Relaxed structures from a DFT study of the etch step (*Ge)2GeI2 + I(g) → (*Ge)GeI3 + *Ge• (I• breaking the Ge-Ge back bond; once the site has reacted with 1 HI) on Ge(100)-(2×1), with one H on each dimer atom

They can include metastable forms and reference structures, such as a clean host or a free molecule. Learned potentials proposed many of the starting structures, and made any amorphous part.

A slab (Ge56H24I2), relaxed in r2SCAN+rVV10 with the first 32 atoms held:
82
Lattice="11.3135 0 0 0 11.3135 0 0 0 25" pbc="T T F"
H 3.677 0.849 6.007
H 9.331 0.846 6
H 4.808 1.98 6.007
H 10.467 1.982 6
H 0.846 3.674 6
H 6.505 3.677 6.007
H 1.982 4.811 6
H 7.637 4.808 6.007
H 3.674 6.503 6
H 9.334 6.505 6.007
H 4.811 7.639 6
H 10.465 7.637 6.007
H 0.849 9.334 6.007
H 6.503 9.331 6
H 1.98 10.465 6.007
H 7.639 10.467 6
Ge 2.828 0 6.937
Ge 8.485 0 6.937
Ge 0 2.828 6.937
Ge 5.657 2.828 6.937
Ge 2.828 5.657 6.937
Ge 8.485 5.657 6.937
Ge 0 8.485 6.937
Ge 5.657 8.485 6.937
Ge 1.414 1.414 8.352
Ge 7.071 1.414 8.352
Ge 4.243 4.243 8.352
Ge 9.899 4.243 8.352
Ge 1.414 7.071 8.352
Ge 7.071 7.071 8.352
Ge 4.243 9.899 8.352
Ge 9.899 9.899 8.352
Ge 5.671 11.304 9.741
Ge 11.287 0.027 9.762
Ge 2.834 2.847 9.756
Ge 8.515 2.804 9.761
Ge 0.006 5.645 9.761
Ge 5.629 5.684 9.766
Ge 2.847 8.465 9.759
Ge 8.474 8.471 9.758
Ge 4.277 1.43 11.113
Ge 7.074 4.246 11.086
Ge 1.407 9.896 11.083
Ge 1.45 4.272 11.204
Ge 9.863 7.024 11.151
Ge 7.054 9.881 11.176
Ge 9.901 1.422 11.266
Ge 4.233 7.075 11.266
Ge 2.829 0.015 12.431
Ge 11.311 8.463 12.445
Ge 5.724 2.84 12.499
Ge 0.044 2.904 12.646
Ge 8.416 5.603 12.566
Ge 8.431 11.261 12.634
Ge 2.812 5.676 12.736
Ge 5.629 8.545 12.681
Ge 1.495 1.384 13.939
Ge 9.943 9.816 13.936
Ge 7.01 1.414 14.013
Ge 4.295 4.119 14.003
Ge 7.113 7.11 14.029
Ge 4.129 10.005 14.011
Ge 9.877 4.301 14.051
Ge 1.318 7.18 14.056
H 9.969 1.319 14.758
Ge 8.918 2.369 15.186
Ge 2.201 9.136 15.247
Ge 0.453 10.869 15.157
Ge 5.119 0.523 15.287
Ge 3.344 2.274 15.282
Ge 10.766 6.205 15.315
Ge 9.019 7.993 15.288
Ge 5.7 5.603 15.369
H 0.069 11.249 16.597
H 5.493 0.135 16.725
H 8.919 2.288 16.707
H 2.949 2.682 16.709
H 8.639 8.414 16.714
H 2.466 8.971 16.744
H 11.135 5.851 16.763
I 3.929 6.527 16.967
I 7.284 4.741 17.195

A slab (Ge56H24I2), relaxed in r2SCAN+rVV10 with the first 32 atoms held:
82
Lattice="11.3135 0 0 0 11.3135 0 0 0 27.5" pbc="T T F"
H 3.677 0.849 6.007
H 9.331 0.846 6
H 4.808 1.98 6.007
H 10.467 1.982 6
H 0.846 3.674 6
H 6.505 3.677 6.007
H 1.982 4.811 6
H 7.637 4.808 6.007
H 3.674 6.503 6
H 9.334 6.505 6.007
H 4.811 7.639 6
H 10.465 7.637 6.007
H 0.849 9.334 6.007
H 6.503 9.331 6
H 1.98 10.465 6.007
H 7.639 10.467 6
Ge 2.828 0 6.937
Ge 8.485 0 6.937
Ge 0 2.828 6.937
Ge 5.657 2.828 6.937
Ge 2.828 5.657 6.937
Ge 8.485 5.657 6.937
Ge 0 8.485 6.937
Ge 5.657 8.485 6.937
Ge 1.414 1.414 8.352
Ge 7.071 1.414 8.352
Ge 4.243 4.243 8.352
Ge 9.899 4.243 8.352
Ge 1.414 7.071 8.352
Ge 7.071 7.071 8.352
Ge 4.243 9.899 8.352
Ge 9.899 9.899 8.352
Ge 5.67 11.304 9.741
Ge 11.286 0.027 9.762
Ge 2.834 2.847 9.756
Ge 8.515 2.804 9.761
Ge 0.006 5.645 9.761
Ge 5.629 5.684 9.766
Ge 2.847 8.465 9.759
Ge 8.474 8.471 9.757
Ge 4.277 1.43 11.113
Ge 7.074 4.245 11.085
Ge 1.406 9.896 11.083
Ge 1.45 4.273 11.203
Ge 9.863 7.024 11.15
Ge 7.055 9.881 11.176
Ge 9.901 1.422 11.266
Ge 4.233 7.076 11.266
Ge 2.829 0.015 12.43
Ge 11.311 8.463 12.445
Ge 5.724 2.84 12.499
Ge 0.044 2.904 12.645
Ge 8.416 5.603 12.565
Ge 8.431 11.262 12.634
Ge 2.811 5.676 12.735
Ge 5.629 8.545 12.68
Ge 1.495 1.384 13.938
Ge 9.943 9.816 13.935
Ge 7.011 1.415 14.014
Ge 4.294 4.119 14.001
Ge 9.877 4.301 14.05
Ge 7.112 7.111 14.028
Ge 4.129 10.005 14.01
Ge 1.318 7.18 14.055
H 9.97 1.32 14.751
Ge 8.92 2.368 15.184
Ge 2.202 9.136 15.246
Ge 0.453 10.869 15.156
Ge 5.118 0.524 15.287
Ge 3.343 2.274 15.281
Ge 10.766 6.205 15.314
Ge 9.019 7.993 15.287
Ge 5.699 5.602 15.367
H 0.068 11.25 16.596
H 5.491 0.135 16.725
H 8.927 2.285 16.705
H 2.949 2.682 16.708
H 8.64 8.413 16.715
H 2.469 8.971 16.743
H 11.134 5.852 16.763
I 3.929 6.521 16.968
I 7.281 4.729 17.189

A slab (Ge56H24I3, net moment 1 μB), relaxed in r2SCAN+rVV10 with the first 32 atoms held:
83
Lattice="11.3135 0 0 0 11.3135 0 0 0 27.5" pbc="T T F"
H 3.677 0.849 6.007
H 9.331 0.846 6
H 4.808 1.98 6.007
H 10.467 1.982 6
H 0.846 3.674 6
H 6.505 3.677 6.007
H 1.982 4.811 6
H 7.637 4.808 6.007
H 3.674 6.503 6
H 9.334 6.505 6.007
H 4.811 7.639 6
H 10.465 7.637 6.007
H 0.849 9.334 6.007
H 6.503 9.331 6
H 1.98 10.465 6.007
H 7.639 10.467 6
Ge 2.828 0 6.937
Ge 8.485 0 6.937
Ge 0 2.828 6.937
Ge 5.657 2.828 6.937
Ge 2.828 5.657 6.937
Ge 8.485 5.657 6.937
Ge 0 8.485 6.937
Ge 5.657 8.485 6.937
Ge 1.414 1.414 8.352
Ge 7.071 1.414 8.352
Ge 4.243 4.243 8.352
Ge 9.899 4.243 8.352
Ge 1.414 7.071 8.352
Ge 7.071 7.071 8.352
Ge 4.243 9.899 8.352
Ge 9.899 9.899 8.352
Ge 11.286 0.02 9.759
Ge 2.834 2.845 9.756
Ge 8.513 2.803 9.766
Ge 5.641 5.682 9.771
Ge 11.303 5.65 9.772
Ge 2.859 8.463 9.759
Ge 8.478 8.471 9.77
Ge 5.674 11.297 9.752
Ge 4.277 1.43 11.116
Ge 7.099 4.268 11.106
Ge 1.415 9.895 11.076
Ge 1.442 4.274 11.196
Ge 9.841 7.019 11.189
Ge 7.056 9.871 11.2
Ge 9.884 1.397 11.262
Ge 4.27 7.101 11.265
Ge 2.835 0.005 12.43
Ge 0.014 8.464 12.447
Ge 5.74 2.84 12.49
Ge 0.022 2.877 12.62
Ge 8.359 5.654 12.647
Ge 2.832 5.687 12.693
Ge 8.426 11.245 12.689
Ge 5.649 8.56 12.759
Ge 1.466 1.363 13.915
Ge 4.284 4.135 13.944
Ge 7 1.431 14.044
Ge 9.876 4.289 14.018
Ge 1.377 7.18 14.023
Ge 9.966 9.785 13.968
Ge 4.152 10.051 14.063
Ge 7.059 7.192 14.295
H 9.965 1.311 14.784
Ge 3.266 2.347 15.22
Ge 8.929 2.377 15.204
Ge 0.484 10.839 15.189
Ge 5.054 0.644 15.318
Ge 10.878 6.122 15.276
Ge 2.251 9.114 15.28
Ge 9.174 7.921 15.371
Ge 5.55 5.588 15.465
H 2.846 2.769 16.63
H 0.095 11.25 16.617
H 8.941 2.335 16.726
H 11.269 5.728 16.707
I 6.173 8.976 16.686
H 5.362 0.449 16.801
H 9.077 8.323 16.842
H 2.569 8.859 16.751
I 3.526 6.058 16.99
I 7.116 4.635 17.24

A slab (Ge56H24I3, net moment 1 μB), relaxed in r2SCAN+rVV10 with the first 32 atoms held:
83
Lattice="11.3135 0 0 0 11.3135 0 0 0 27.5" pbc="T T F"
H 3.677 0.849 6.007
H 9.331 0.846 6
H 4.808 1.98 6.007
H 10.467 1.982 6
H 0.846 3.674 6
H 6.505 3.677 6.007
H 1.982 4.811 6
H 7.637 4.808 6.007
H 3.674 6.503 6
H 9.334 6.505 6.007
H 4.811 7.639 6
H 10.465 7.637 6.007
H 0.849 9.334 6.007
H 6.503 9.331 6
H 1.98 10.465 6.007
H 7.639 10.467 6
Ge 2.828 0 6.937
Ge 8.485 0 6.937
Ge 0 2.828 6.937
Ge 5.657 2.828 6.937
Ge 2.828 5.657 6.937
Ge 8.485 5.657 6.937
Ge 0 8.485 6.937
Ge 5.657 8.485 6.937
Ge 1.414 1.414 8.352
Ge 7.071 1.414 8.352
Ge 4.243 4.243 8.352
Ge 9.899 4.243 8.352
Ge 1.414 7.071 8.352
Ge 7.071 7.071 8.352
Ge 4.243 9.899 8.352
Ge 9.899 9.899 8.352
Ge 5.673 11.301 9.741
Ge 11.288 0.026 9.762
Ge 2.835 2.845 9.754
Ge 8.516 2.804 9.761
Ge 0 5.645 9.763
Ge 5.629 5.687 9.765
Ge 2.848 8.466 9.758
Ge 8.473 8.471 9.758
Ge 4.274 1.423 11.11
Ge 7.077 4.253 11.083
Ge 1.411 9.898 11.084
Ge 1.444 4.266 11.197
Ge 9.855 7.025 11.157
Ge 7.059 9.882 11.181
Ge 9.9 1.418 11.265
Ge 4.24 7.084 11.265
Ge 2.837 0.007 12.439
Ge 11.31 8.466 12.439
Ge 5.732 2.832 12.481
Ge 0.041 2.896 12.644
Ge 8.403 5.609 12.584
Ge 8.437 11.259 12.641
Ge 2.807 5.68 12.711
Ge 5.628 8.556 12.692
Ge 1.487 1.372 13.937
Ge 9.951 9.809 13.945
Ge 7.014 1.421 14.011
Ge 4.275 4.105 13.959
Ge 9.879 4.298 14.047
Ge 1.325 7.18 14.036
Ge 4.143 10.014 14.038
Ge 7.109 7.138 14.062
H 9.971 1.318 14.77
Ge 8.921 2.371 15.19
Ge 0.466 10.852 15.172
Ge 5.122 0.553 15.295
Ge 3.332 2.279 15.263
Ge 5.685 5.566 15.333
Ge 10.783 6.198 15.303
Ge 9.04 7.986 15.31
Ge 2.219 9.116 15.253
H 0.082 11.237 16.61
H 5.499 0.232 16.744
H 8.916 2.3 16.711
H 2.944 2.71 16.685
H 11.161 5.838 16.749
H 8.699 8.399 16.745
H 2.496 8.891 16.738
I 3.743 6.261 16.958
I 7.212 4.704 17.186
I 5.638 8.713 17.79

A slab (Ge56H24I3, net moment 1 μB), relaxed in r2SCAN+rVV10 with the first 32 atoms held:
83
Lattice="11.3135 0 0 0 11.3135 0 0 0 27.5" pbc="T T F"
H 3.677 0.848 6.007
H 9.331 0.846 6
H 4.808 1.98 6.007
H 10.467 1.982 6
H 0.846 3.674 6
H 6.505 3.677 6.007
H 1.982 4.811 6
H 7.637 4.808 6.007
H 3.674 6.503 6
H 9.334 6.505 6.007
H 4.811 7.639 6
H 10.465 7.637 6.007
H 0.848 9.334 6.007
H 6.503 9.331 6
H 1.98 10.465 6.007
H 7.639 10.467 6
Ge 2.828 0 6.937
Ge 8.485 0 6.937
Ge 0 2.828 6.937
Ge 5.657 2.828 6.937
Ge 2.828 5.657 6.937
Ge 8.485 5.657 6.937
Ge 0 8.485 6.937
Ge 5.657 8.485 6.937
Ge 1.414 1.414 8.352
Ge 7.071 1.414 8.352
Ge 4.243 4.243 8.352
Ge 9.899 4.243 8.352
Ge 1.414 7.071 8.352
Ge 7.071 7.071 8.352
Ge 4.243 9.899 8.352
Ge 9.899 9.899 8.352
Ge 2.856 8.446 9.749
Ge 5.668 0.012 9.771
Ge 11.29 0.019 9.75
Ge 2.833 2.848 9.763
Ge 8.501 2.804 9.755
Ge 0.02 5.636 9.761
Ge 5.623 5.678 9.76
Ge 8.463 8.499 9.758
Ge 7.062 4.244 11.081
Ge 9.888 7.061 11.101
Ge 1.422 9.886 11.052
Ge 9.9 1.416 11.236
Ge 4.267 1.466 11.16
Ge 1.445 4.245 11.23
Ge 7.06 9.9 11.221
Ge 4.231 7.056 11.267
Ge 0.015 8.478 12.428
Ge 2.836 11.286 12.419
Ge 8.454 5.622 12.464
Ge 5.724 2.889 12.579
Ge 0.042 2.83 12.65
Ge 5.645 8.489 12.681
Ge 8.476 11.301 12.669
Ge 2.793 5.671 12.765
Ge 1.462 1.28 13.933
Ge 9.881 4.299 13.931
Ge 9.971 9.818 13.935
Ge 7.039 1.444 14.042
Ge 7.104 6.999 13.971
Ge 4.148 9.948 13.983
Ge 4.211 4.121 14.129
Ge 1.295 7.167 14.053
Ge 10.692 6.209 15.225
Ge 8.97 7.98 15.178
Ge 0.487 10.779 15.228
Ge 5.147 0.455 15.255
Ge 3.309 2.129 15.26
Ge 8.356 3.045 15.316
Ge 2.269 9.044 15.276
H 7.394 4.145 15.779
Ge 4.672 5.075 16.462
H 9.023 2.436 16.552
H 8.675 8.41 16.621
H 5.495 0.052 16.695
H 2.876 2.405 16.701
H 10.893 5.836 16.696
H 2.63 8.718 16.727
H 0.098 11.204 16.653
I 5.673 7.375 17.06
I 2.301 5.352 17.393
I 5.69 3.421 18.157

A slab (Ge56H24I3, net moment 1 μB), relaxed in r2SCAN+rVV10 with the first 32 atoms held:
83
Lattice="11.3135 0 0 0 11.3135 0 0 0 27.5" pbc="T T F"
H 3.677 0.849 6.007
H 9.331 0.846 6
H 4.808 1.98 6.007
H 10.467 1.982 6
H 0.846 3.674 6
H 6.505 3.677 6.007
H 1.982 4.811 6
H 7.637 4.808 6.007
H 3.674 6.503 6
H 9.334 6.505 6.007
H 4.811 7.639 6
H 10.465 7.637 6.007
H 0.849 9.334 6.007
H 6.503 9.331 6
H 1.98 10.465 6.007
H 7.639 10.467 6
Ge 2.828 0 6.937
Ge 8.485 0 6.937
Ge 0 2.828 6.937
Ge 5.657 2.828 6.937
Ge 2.828 5.657 6.937
Ge 8.485 5.657 6.937
Ge 0 8.485 6.937
Ge 5.657 8.485 6.937
Ge 1.414 1.414 8.352
Ge 7.071 1.414 8.352
Ge 4.243 4.243 8.352
Ge 9.899 4.243 8.352
Ge 1.414 7.071 8.352
Ge 7.071 7.071 8.352
Ge 4.243 9.899 8.352
Ge 9.899 9.899 8.352
Ge 2.855 8.445 9.749
Ge 5.667 0.011 9.772
Ge 11.29 0.02 9.751
Ge 2.833 2.848 9.763
Ge 8.499 2.804 9.755
Ge 0.02 5.638 9.761
Ge 5.622 5.677 9.761
Ge 8.463 8.499 9.758
Ge 7.06 4.243 11.082
Ge 9.885 7.059 11.103
Ge 1.419 9.884 11.051
Ge 9.899 1.418 11.236
Ge 4.267 1.465 11.162
Ge 1.444 4.247 11.23
Ge 7.061 9.902 11.22
Ge 4.231 7.057 11.267
Ge 0.012 8.477 12.429
Ge 2.835 11.283 12.416
Ge 8.452 5.619 12.469
Ge 0.041 2.832 12.65
Ge 5.722 2.89 12.584
Ge 5.646 8.487 12.681
Ge 8.475 11.302 12.669
Ge 2.791 5.672 12.766
Ge 1.46 1.277 13.927
Ge 9.881 4.298 13.938
Ge 9.969 9.818 13.935
Ge 7.037 1.443 14.046
Ge 7.1 6.995 13.975
Ge 4.146 9.946 13.982
Ge 4.204 4.118 14.133
Ge 1.293 7.167 14.054
Ge 10.689 6.211 15.229
Ge 8.967 7.983 15.181
Ge 0.485 10.78 15.226
Ge 5.143 0.453 15.255
Ge 3.302 2.123 15.26
Ge 8.372 3.025 15.327
Ge 2.268 9.044 15.274
H 7.427 4.117 15.841
H 9.067 2.379 16.529
Ge 4.667 5.067 16.469
H 8.676 8.414 16.624
H 5.484 0.051 16.696
H 2.863 2.395 16.699
H 10.889 5.844 16.703
H 2.631 8.72 16.726
H 0.1 11.208 16.651
I 5.671 7.361 17.086
I 2.292 5.349 17.391
I 5.666 3.401 18.164
